[r2SCAN+rVV10] layered hexagonal AlN doped with 16.7 cat% Gd, held flat, pinned to the wurtzite polymorph's (0001) surface mesh, biaxial in-plane strain of -1%, cation disorder from a single Al40Gd8N48 SQS (remark: not checked against measurements): energy relative to the wurtzite film = 493.4 meV per formula unit
[r2SCAN+rVV10//rev-vdW-DF2] the reaction HCOO* → CO2* + H* on Mo(110) (remark: not checked against measurements): reaction energy (each species adsorbed separately) = -0.16 eV
[rev-vdW-DF2] the reaction Ru(acac)2* + H* → Ru(acac)* + Hacac* on Ru(0001), Hacac: acetylacetone (enol), acac: acetylacetonate (remark: the saddle is only one stage's, and another may be higher; DFT didn't follow the whole path): Ru-O distance in the transition state (breaking bond) = 2.13 Å, O-H distance in the transition state (forming bond) = 1.00 Å, magnitude of the transition state's imaginary frequency (rigid slab) = 31 cm-1, net Bader charge on the adsorbate in the transition state = -0.62 e, zero-point correction to the forward barrier = 0.10 eV
[HSE06-D3(BJ)//r2SCAN+rVV10] amorphous-state AlOF, ligand transfer F* + Sn(acac)2 → acac* + SnF(acac), which hands acac to a top Al atom (originally bonded to 4 F and 2 O), in-plane supercell area: 1.39 nm2 (remark: r2SCAN+rVV10 missed its lab check on barriers; a lower path may exist; crowded by its periodic images; one site of one small amorphous model; the saddle covers only part of the step; the saddle may be that of another motion; the starting site has a lower form): activation barrier (from the adsorbed state) = 2.16 eV, transition-state energy (relative to the separated reactants) = 0.21 eV, reverse barrier (from an intermediate) = 0.35 eV
[transition-state theory on optB88-vdW//r2SCAN+rVV10] bare TiN(100), HfCl4 adsorbed, 1.16 nm² cell (remark: not checked against measurements): Arrhenius activation energy of molecular desorption (250 °C) = 3.23 eV, log10 of the rate constant of molecular desorption in s⁻¹ (150 °C) = -20.2, log10 of the rate constant of molecular desorption in s⁻¹ (250 °C) = -12.8, log10 of the rate constant of molecular desorption in s⁻¹ (350 °C) = -7.8, log10 of the rate constant of molecular desorption in s⁻¹ (450 °C) = -4.3
[r2SCAN+rVV10] pristine Si(001)(2×1), band of the bend of GeH bonded to B, Ge and two Si (2 modes per cell) at the reacting site after the step BH3(g) → BH2* + H* (at the two atoms of one dimer (bare Ge and bare Ge)), slab model with a cell area of 2.4 nm² (remark: the product may have lower forms): harmonic wavenumber of the band's lowest mode = 520 cm-1, harmonic wavenumber of the band's highest mode = 552 cm-1
[r2SCAN+rVV10] HF adsorbed on bare GaSb(110), coverage 0.63 per nm², intact: deformation energy of the surface = 0.05 eV, deformation energy of the adsorbate = 0.02 eV, interaction energy of the deformed adsorbate and surface = -0.53 eV, nonlocal dispersion term of the adsorption energy = -0.08 eV, zero-point energy change on adsorption = 0.04 eV, highest harmonic wavenumber of the adsorbate = 3431 cm-1
[r2SCAN + Boltzmann transport with a constant mean free path] pentaniobium trisilicide [I4/mcm], r2SCAN-optimized geometry (remark: not checked against measurements): transverse orbital magnetoresistance Δρ/ρ (averaged over three axes, with field times mean free path at 100 T nm) = 3.6 %, transverse orbital magnetoresistance Δρ/ρ (averaged over three axes, with field times mean free path at 1000 T nm) = 69 %, longitudinal orbital magnetoresistance Δρ/ρ (averaged over three axes, with field times mean free path at 100 T nm) = 1.9 %, longitudinal orbital magnetoresistance Δρ/ρ (averaged over three axes, with field times mean free path at 1000 T nm) = 28 %
[r2SCAN+rVV10] clean Si(001)-2×1 at an in-plane strain of −3.0%, reaction Bi (second layer) + Si (top layer) → Bi (top layer) + Si (second layer) (direct exchange between the top two layers; the two bonded atoms swap places directly, with no adatom or vacancy to help), 2.22 nm² simulation cell: zero-point correction to the activation barrier (from an intermediate) = -0.02 eV, zero-point correction to the reaction energy = 0.02 eV
[optB88-vdW//rev-vdW-DF2] an adlayer of NO on Pt(111), 1.29 nm² cell: mean adsorption energy per adsorbate (negative if bound) (0.8 per nm²) = -1.98 eV, mean adsorption energy per adsorbate (negative if bound) (2.3 per nm²) = -1.93 eV, mean adsorption energy per adsorbate (negative if bound) (4.7 per nm²) = -1.79 eV, mean adsorption energy per adsorbate (negative if bound) (7.0 per nm²) = -1.66 eV, mean adsorption energy per adsorbate (negative if bound) (9.3 per nm²) = -1.59 eV, mean adsorption energy per adsorbate (negative if bound) (11.7 per nm²) = -1.44 eV
[r²SCAN] glassy InGaZnO4, O atom (bonded to 1 In, 1 Ga and 1 Zn; 2.82 Å from the defect) at an O vacancy (charge 0; the missing O was bonded to 2 In and 1 Zn; nearest metals In at 1.8 Å, In at 1.8 Å, Zn at 2.9 Å, Zn at 3.4 Å and Ga at 3.6 Å) (remark: such values missed their lab check; a learned potential made the glass): quadrupole coupling C_Q of ¹⁷O = 3.97 MHz, field-gradient asymmetry η = 0.75
[ωB97X-D3(BJ)] entrance-channel complex of the gas-phase WCl5 + Si(CH3)(OSiH3)3 → W(CH3)Cl4 + SiCl(OSiH3)3 reaction, doublet; second reactant: a molecular model of a methyl; surface modeled: a low-k organosilicate: entropy at 298 K and 1 bar relative to the separated reactants = -201.1 J/(mol K), W-O distance (additional bond between the two reactants) = 2.23 Å, W-O Mayer bond order (additional bond between the two reactants) = 0.31, total Hirshfeld charge on the first reactant's atoms = -0.04 e, net spin population on the first reactant's atoms = 0.97
[B3LYP-D4/C-PCM] Si(NH2)2F-N(SiH3)2(aq), starting structure, before any attack on the bond at the dash: Si-N distance (bond to the leaving group) = 1.726 Å
[ωB97M-V/SMD//B3LYP-D4] fourth transition state in the aqueous cleavage of the Si-O bond of SiF3-OSi(OH)3 (a cluster model of SiO2) by NH3, 3 further explicit waters, etchant at 1 mol/L, associative path; at this point: H transfer: Si-O Wiberg bond order (bond to the leaving group) = 0.43, intrinsic atomic orbital charge on the central Si = 1.93 e, intrinsic atomic orbital charge on the leaving O = -0.92 e
[PBEsol + Landauer transport] CsCl-structured RhAl(110) on both sides of 8 O atoms per square nanometre, from bottom to top, no twist between close-packed directions (remark: the same calculation in r2SCAN missed its lab check on sharp joins of pure metals; an idealized interface; a lower structure may exist): specific resistance = 4.34 fΩ m², mean electron reflection probability = 64.6 %, Landauer conductance per area = 0.1488 ×10¹⁵ S/m²
[r²SCAN] sigma-5 (210)[001] symmetric tilt grain boundary in fcc Cu with Mg impurity, site of lowest segregation energy, one solute atom per 0.86 nm²: shortest Mg-Cu distance from the solute = 2.67 Å, Bader charge of the Mg solute = 1.58 e, Voronoi volume of the Mg solute = 14.4 Å³
[rev-vdW-DF2//r2SCAN+rVV10] Cu2O(100) with 5.6 bridging OH per 100 Å² (model for the native oxide on copper), reaction Hf(NMe2)4 → Hf(NMe2)3* + NMe2* (Hf(NMe2)4 = tetrakis(dimethylamido)hafnium) at a full inhibitor layer of butylphosphonic acid (bound by BuPO3H2 + OH* → PC4H10O3* + H2O; 5.6 per nm²), less one molecule per cell,, 1.43 nm² periodic slab model (remark: not checked against measurements; from a constrained structure, not a true saddle; the reference layer relaxed to a lower form): transition-state energy (relative to the separated reactants) = 7.61 eV, activation barrier (from the adsorbed state) = 8.25 eV
[DD-r2SCAN] diamond (carbon), substitutional arsenic neighboring substitutional magnesium, lowest-energy structure taken separately for each charge: lowest principal value of the elastic dipole (positive if it expands the crystal) (charge +1, Fermi level at the valence band top) = 16.0 eV, middle principal value of the elastic dipole (positive if it expands the crystal) (charge +1, Fermi level at the valence band top) = 67.3 eV, highest principal value of the elastic dipole (positive if it expands the crystal) (charge +1, Fermi level at the valence band top) = 67.3 eV
[GGA-PBEsol] w-GaN:Y with Y at 33.3% of cation sites, (0001)-oriented film at +1% biaxial strain, single Ga32Y16N48 special quasirandom structure (remark: not checked against measurements): electromechanical coupling kt² = 13.4 %
[transition-state theory with Eckart tunneling on PW6B95-D3(BJ)//ωB97X-D3(BJ)] gas-phase protolysis Rh(C2H4)2Cp + N2H4 → Rh(NH2NH)(C2H4)2 + CpH (remark: the same calculation in ωB97M-V missed its lab check on rates): log10 of the rate constant in cm³ molecule⁻¹ s⁻¹ (100 °C, high-pressure limit) = -35.1, log10 of the rate constant in cm³ molecule⁻¹ s⁻¹ (200 °C, high-pressure limit) = -30.9, log10 of the rate constant in cm³ molecule⁻¹ s⁻¹ (300 °C, high-pressure limit) = -28.1, log10 of the rate constant in cm³ molecule⁻¹ s⁻¹ (400 °C, high-pressure limit) = -26.1
[ωB97M-V//ωB97X-D3(BJ)] gaseous Ni(CO)(PMe3), name: carbonyl(trimethylphosphine)nickel (remark: not checked against measurements; the double hybrid and the other functionals disagree): vertical ionization energy = 6.18 eV, adiabatic ionization energy = 5.88 eV
[r2SCAN+rVV10//rev-vdW-DF2] the reaction AlF3* → AlF2* + F* on Al-terminated RuAl(100) (remark: this method puts whole depositions too far uphill): reaction energy (each species adsorbed separately) = 1.05 eV
[a collision-limit estimate on ωB97M-V//PBE0-D3(BJ)] gas-phase reaction FeCp(SiH3)(CO)2 → FeCp(SiH3)(CO) + CO (remark: not checked against measurements; unsure, as CCSD(T) disagrees; a ground state's spin is unsure): log10 of an upper bound on the high-pressure rate constant in s⁻¹ (200 °C) = 1.7, log10 of an upper bound on the high-pressure rate constant in s⁻¹ (300 °C) = 4.8, log10 of an upper bound on the high-pressure rate constant in s⁻¹ (400 °C) = 7.0
[DLPNO-CCSD(T)/CBS//B3LYP-D4 plus ωB97M-V/SMD solvation] the aqueous cleavage of the Si-Si bond of SiH(SiH3)(OH)-SiH3 (a cluster model of silicon) by acid hydrolysis with H3O⁺, 3 further explicit waters, etchant at 1 mol/L, associative path (remark: this method missed its lab check; probably too high, as the hydronium must stay beside the bond): Gibbs energy barrier at 25 °C (largest rise from the reactants or any minimum reached first) = 167.3 kJ/mol, log10 of the Eyring rate per bond in s⁻¹ (25 °C, 1 mol/L of etchant) = -16.5
[r²SCAN] c-indium oxide, nitrogen dopant on an oxygen site neighboring a missing oxygen atom, charge +1, C1 symmetry, local vibrational mode: the only one: share of the mode's kinetic energy (on the defect's N) = 0.81, angle of the motion from a ⟨100⟩ direction (for the defect's N) = 24 degrees
[r2SCAN-D4//ωB97X-D3(BJ)] dissociative attachment process e + SnHI3 → H⁻ + SnI3 in the gas phase (remark: not checked against measurements): thermochemical threshold energy at 0 K = 1.82 eV
[DD-r2SCAN] 3C-SiC [F-43m], Mg on Si's site, in its lowest form at each charge (remark: not checked against measurements): relaxation volume (charge 0) = 7.5 Å³, slope of the formation energy with tensile biaxial strain in the (001) plane (charge 0, minimum over orientations) = -178 meV/%, slope of the formation energy with tensile biaxial strain in the (001) plane (charge 0, maximum over orientations) = -134 meV/%, slope of the formation energy with tensile strain under uniaxial stress along [110] (charge 0, minimum over orientations) = -124 meV/%, slope of the formation energy with tensile strain under uniaxial stress along [110] (charge 0, maximum over orientations) = -65 meV/%
[GGA-PBEsol] Rh_3 adsorbed on pristine rutile TiO2(110), not reacted with the substrate (remark: the same calculation in r2SCAN+rVV10 missed its lab check; depends on the slab's thickness): energy of the heaped or upright form less the flat-lying form = 0.37 eV
[r2SCAN+rVV10] tetragonal (P42/nmc) Hf0.5Zr0.5O2 with Si on 3.12% of the cation sites and uncompensated vacancies on 1.56% of the O sites, stress-free, one quasi-random Zr16Hf15SiO63 cell (remark: not checked against measurements): Hill bulk modulus = 188 GPa, Hill shear modulus = 53 GPa
[r2SCAN+rVV10] free-standing (100) slab of tetragonal (P42/nmc) ZrO2 with 8 cation layers, clean (2×1) slab, indexed to a 3.6 Å × 3.6 Å × 5.2 Å cell (remark: not checked against measurements; the film left that phase as it relaxed, and what it became depends on the search): spacing between cation layers 1 and 2 (counted from the surface, mean of both faces) = 1.169 Å, spacing between cation layers 2 and 3 (counted from the surface, mean of both faces) = 2.476 Å, spacing between cation layers 3 and 4 (counted from the surface, mean of both faces) = 1.329 Å, spacing between cation layers 4 and 5 (counted from the surface, mean of both faces) = 2.355 Å
[ωB97M-V//ωB97X-D3(BJ)] gaseous GaMe2(SiCl3), name: dimethyl(trichlorosilyl)gallium: change in the cation's energy on relaxing from the neutral's geometry = -0.87 eV, change in the anion's energy on relaxing from the neutral's geometry = -0.59 eV
[r2SCAN+rVV10//rev-vdW-DF2] dissociation of adsorbed MoOCl4 into adsorbed MoOCl3 and Cl on O-covered, Si-terminated tetragonal MoSi2(112) (12.1 O nm⁻²), periodic surface cell of 1.24 square nanometres (remark: the same calculation in rev-vdW-DF2 missed its lab check on clean surfaces' barriers; the surface itself rearranges; it may split as it lands; the layer has a lower arrangement that the search missed; may include a further rebuilding of the surface; the products may have a lower form, or attract; the top lies below the separated reactants or products): reverse activation barrier from the separately adsorbed products = -0.54 eV